Computed values

1. TiAl3, thin (111)-oriented layer, ~9 Å thick: LDA calculated band gap 0.00 eV